Simulation summary

With mTASK, we obtain for Mo_Si in monoclinic Cu2SiS3 (site fraction 1/6) a net spin moment of the cell of 2 μB and a largest spin moment on one atom of 1.812 μB.

With r²SCAN+rVV10, we obtain for AlMnV4 (No. 123) a formation energy of -0.09 eV per atom.

Calculations on neutral W_Ta in W4Ta (No. 87) (in the tantalum-rich limit, using a cell of 25 atoms) with r²SCAN yield a formation energy of 0.42 eV.

Calculations on neutral V_Br (11-fold site) in barium bromide (No. 157) (27-atom simulation cell) with GGA-PBEsol (remark: doubtful: the moment doesn't fit the electron count, so bands are partly filled on this k-mesh) yield a net spin moment of the cell of 0.753 μB and a largest spin moment on one atom of 0.013 μB.

Calculations on Cl_Se in MoNbS3Se (No. 1) (site fraction 1/6) with HSE06+D3(BJ) yield a density of states within about 0.4 eV of the Fermi level of 0.291 states/eV per atom.

With r²SCAN, we obtain for a neutral Zr vacancy (site 3 of 3) in Zr3TiNb2N6 (P1) (24-atom cell) a density of states within about 0.4 eV of the Fermi level of 0.285 states/eV per atom.

With r²SCAN, we obtain for InTlF3 (No. 139) a hole mass (harmonic mean over directions) of 2.710 m_e.

With HSE, we obtain for the (010) surface of CuSnBaSe3 (No. 11) (t_film = 8.3 Å) (remark: doubtful: this k-mesh is coarse for a metal) an ionization potential of 4.43 eV.

With HSE, we obtain for AgCuAu2S8 (No. 3) an onset of strong absorption (10 per μm) of 1.618 eV, a reflectance at 589 nm of 39.89 %, an extinction coefficient at 589 nm of 1.817, a refractive index at 193 nm of 2.127 and an extinction coefficient at 193 nm of 1.343.

Calculations on BaTiNiAs2 (I-4m2) with r²SCAN+rVV10 (remark: doubtful: the gap is so narrow that the bands may be crossed or inverted) yield a calculated smallest direct gap of 0.147 eV.

Calculations on Eu substituting for Sr in Sr2Pt4AlSi3 (C222) (1 in 6) with r²SCAN yield a density of states within about 0.4 eV of the Fermi level of 0.668 states/eV per atom, a spin polarisation near the Fermi level of 25.37 %, a net spin moment of the cell of 6.925 μB and a largest spin moment on one atom of 6.764 μB.

With r²SCAN, we obtain for the (100) surface of ordered Cd0.4Hg0.4Zn0.2Se (No. 119) (t_film = 4.2 Å) a calculated band gap of 1.67 eV.

Calculations on the (10-10) surface of ZnCu2AuY4 (No. 166) (t_film = 7.1 Å) with PET-OMAD-S (machine-learned potential) yield a surface energy of 1.15 J/m².

With r²SCAN, we obtain for L10 CuAu (remark: doubtful) a mean Fermi velocity of 9.868 10⁵ m/s.

Calculations on the (100) surface of CaZrIr2Al (I-4m2) (4.2 Å film) with r²SCAN yield a mean distance to the nearest neighbour of 2.537 Å, a distance between the film's outermost nuclei of 2.595 Å and a shortest distance between two atoms of 2.419 Å.

Calculations on PbLa4GeI4 (No. 12) with rev-vdW-DF2 yield a formation energy of -1.40 eV per atom.

Calculations on PtK2TeSe (No. 12) with LDA (remark: doubtful: it includes the strain energy of another functional's geometry) yield an energy of mixing from K2PtTe2 and K2PtSe2 in the Immm structure of 15.43 meV/atom.

With r²SCAN+SOC, we obtain for the (100) surface of Nb2TaSi2 (No. 127) (t_film = 13.4 Å) a work function of 4.28 eV.

With AM05, we obtain for the (100) surface of ZnRhSr (No. 129) (t_film = 6.7 Å) a calculated band gap of 0.00 eV.

Calculations on Bi_Se (site 2 of 2) in ordered Cd0.5Zn0.5Se0.5Te0.5 (No. 24) (site fraction 1/8) with SCAN0 yield a calculated widest gap near the Fermi level of 0.733 eV and a calculated gap between filled and empty levels of 0.000 eV.

Calculations on the (110) surface of Cu2MoTi3 (No. 123) (t_film = 8.9 Å) with GGA-PBEsol yield a density of states within about 0.2 eV of the Fermi level of 1.174 states/eV per atom.

Calculations on NiK2Cl5 (No. 107) with GGA-PBEsol yield a bulk modulus of 16 GPa.

Calculations on Au_Zr in zirconium monosulfide (No. 129) (site fraction 1/16) with MACE-MPA-0 (machine-learned potential) yield a substitution energy of 2.41 eV.

With GGA-PBEsol, we obtain for the (001) surface of AlAu (No. 129) (t_film = 5.3 Å) (remark: doubtful) a density of states within about 0.2 eV of the Fermi level of 0.308 states/eV per atom.